- LuInB2O6 [R-3, rhombohedral]: PBEsol electron effective mass 0.55 m0
- Cs5H4F [R-3m, rhombohedral]: SevenNet-l3i5 (machine-learned potential) (remark: without LO-TO splitting) ω_max(Γ) 551 1/cm
- Mg3ZnO4 [Cmmm], at 2 GPa: r2SCAN first-shell O bond distance (max.) 2.125 Å, ΔV/V_0 -1.103 %
- HP-Bi2O3 [P31c], +1.6% biaxial strain in the (10-10) plane: HSE06 calculated smallest valence-to-conduction band gap at the same k-point 2.780 eV, strain energy per atom 1.754 meV/atom, average in-plane stress (tensile positive) 1.060 GPa; vs measured: unstrained Bi2O3 (β, tetragonal, P-421c): band gap = 2.58 eV
- CsLiZrF6 [P312, trigonal]: MVS m_h* (harmonic average over directions) 2.625 m0
- ZnGeS2 [R3m, rhombohedral]: PBEsol0 calculated smallest valence-to-conduction band gap at the same k-point 2.674 eV
- In4GeS3 [I4/mmm, tetragonal]: PBEsol volume per atom 21.6 Å3/atom
- Ca2Cd3Se4Te [Cm, monoclinic], uniaxial strain ε = +2.25% along [100]: HSE06 (remark: without LO-TO splitting) ω_max(Γ) 204 1/cm
- RbRhF6 [R-3m, rhombohedral]: HSEsol total magnetic moment per atom 0.25 Bohr magnetons per atom
- ordered Si0.5Sn0.5 [R-3m, rhombohedral]: PBEsol mean density of states in a window of roughly ±0.2 eV centred on E_F 0.263 states/eV per atom, average electron speed at the Fermi level 4.712 10⁵ m/s
- rock-salt CaSe [Fm-3m]: PET-OMAD-S (machine-learned potential) highest Γ-point phonon frequency of the simulation cell 191.8 1/cm
- Rb3AgI4 [Cmmm, orthorhombic]: PBEsol calculated smallest valence-to-conduction band gap at the same k-point 2.580 eV
- GaAl2B2Sb5 [R3m, rhombohedral]: PBEsol bulk modulus B 64 GPa
- MgBe2F6 [P-31m]: PBEsol total (electronic + ionic) dielectric constant 11.6
- La2CaAl [P4/mmm]: PBEsol (remark: doubtful: it relaxed to a cell whose proportions differ from the given one's by over 8%) calculated band gap 0.00 eV
- HfTiCN [R3m, rhombohedral], external pressure of 7.5 GPa: PET-OMat-S (machine-learned potential) lowest zone-center optical phonon frequency (negative if imaginary) 180.9 1/cm
- CdZnSn2O6 [R3]: MACE-MPA-0 (machine-learned potential) bulk modulus B 129 GPa
- Ni3AgN [Pm-3m, cubic]: r2SCAN lattice parameter a 3.792 Å, calculated density 9.075 g/cc, average distance from each atom to its closest neighbor 2.053 Å, smallest first-neighbour distance of silver 2.681 Å, first-shell Ag bond distance (max.) 2.681 Å
- Y3AlO [Pm-3m, cubic]: HISS volume per atom 20.9 Å3/atom
- CdN6 [C2, monoclinic], uniaxial strain ε = +1.2% along [100]: PBEsol strain energy per atom 0.190 meV/atom, uniaxial stress (+ tensile, − compressive) 0.342 GPa
- BiInSb2Se6 [Imm2, orthorhombic]: rSCAN (remark: doubtful) mean density of states in a window of roughly ±0.2 eV centred on E_F 0.408 states/eV per atom
- SrO2 [Cmcm]: r2SCAN calculated band gap 3.00 eV
- RbMg4Bi3 [P4/mmm, tetragonal]: r2SCAN (remark: doubtful: two programs disagree under PBEsol) electron effective mass 0.37 m0
- ordered Ba0.25Sr0.5Ca0.25Te [P2/m, monoclinic], +1% (100) biaxial strain: HSE06 calculated band gap 2.36 eV